Simulation summary

Task: estimate the PET-OMat-S (machine-learned potential) result for monoclinic Bi2Ni in C2/m (under uniaxial strain of +1.6% in the [001] direction) (remark: without LO-TO splitting).
Answer: maximum zone-center phonon frequency (no LO-TO splitting) 202 cm⁻¹

Q: What does Tersoff (force field) give for monoclinic ordered Ge0.625Si0.375 in Pm ((001) biaxial strain, ε = +3.6%) (remark: without LO-TO splitting)?
A: The maximum zone-center phonon frequency (no LO-TO splitting) is 424 cm⁻¹.

Task: estimate the MACE-MPA-0 (machine-learned potential) result for Pt2Si in I4/mmm (+5.4% shear strain between [110] and [001]) (remark: doubtful; without LO-TO splitting).
Answer: maximum zone-center phonon frequency (no LO-TO splitting) 332 cm⁻¹

Q: What does hybrid DFT (HSE06) give for rhombohedral Al3B2P3As2 in R3m ((0001) biaxial strain, ε = +1.5%) (remark: without LO-TO splitting)?
A: The maximum zone-center phonon frequency (no LO-TO splitting) is 758 cm⁻¹.

Q: What does DFT (r2SCAN) give for tetragonal Al4Ni3Fe in P4/mmm ((100) biaxial strain, ε = -2.4%) (remark: without LO-TO splitting)?
A: The maximum zone-center phonon frequency (no LO-TO splitting) is 415 cm⁻¹.

Q: What does PET-OMAD-S (machine-learned potential) give for orthorhombic ordered SiSe1.5S0.5 in Fmm2 (remark: without LO-TO splitting)?
A: The maximum zone-center phonon frequency (no LO-TO splitting) is 274 cm⁻¹.

Task: estimate the HSE06+D3(BJ) result for ZrTa3Si4Te4 in I4mm (+2.4% biaxial strain in the (001) plane) (remark: without LO-TO splitting).
Answer: maximum zone-center phonon frequency (no LO-TO splitting) 419 cm⁻¹

Task: estimate the HISS result for orthorhombic ruthenium diboride in Pmmn (+1% (100) biaxial strain, out-of-plane dimension fixed) (remark: without LO-TO splitting).
Answer: maximum zone-center phonon frequency (no LO-TO splitting) 859 cm⁻¹

Q: What does PET-OMat-S (machine-learned potential) give for TaPtAl in Imma (remark: without LO-TO splitting)?
A: The maximum zone-center phonon frequency (no LO-TO splitting) is 499 cm⁻¹.

Task: estimate the rVV10 result for Cd2Sn2S3Te in Amm2 (on the lattice of Pb2Sn2S3Te) (remark: without LO-TO splitting).
Answer: maximum zone-center phonon frequency (no LO-TO splitting) 220 cm⁻¹

Q: What does DFT (PBEsol) give for orthorhombic AuIr2Cr3Zr6 in Cmmm (remark: without LO-TO splitting)?
A: The maximum zone-center phonon frequency (no LO-TO splitting) is 242 cm⁻¹.

Q: What does r2SCAN+D4 give for orthorhombic silver aluminium sulfide in Pna21 (P = 2 GPa) (remark: without LO-TO splitting)?
A: The maximum zone-center phonon frequency (no LO-TO splitting) is 481 cm⁻¹.

Task: estimate the DFT (PBEsol) result for tetragonal La3Ge in I4/mmm (remark: without LO-TO splitting).
Answer: maximum zone-center phonon frequency (no LO-TO splitting) 116 cm⁻¹

Task: estimate the DFT (r2SCAN) result for LuTaO4 in P2/c (+2.4% uniaxial strain along [010], other dimensions held) (remark: without LO-TO splitting).
Answer: maximum zone-center phonon frequency (no LO-TO splitting) 818 cm⁻¹

Q: What does DFT (r2SCAN) give for monoclinic Al2In2NAs3 in Cm (remark: without LO-TO splitting)?
A: The maximum zone-center phonon frequency (no LO-TO splitting) is 479 cm⁻¹.

Task: estimate the DFT (PBEsol) result for rhombohedral Ca2PI in R-3m (remark: without LO-TO splitting).
Answer: maximum zone-center phonon frequency (no LO-TO splitting) 255 cm⁻¹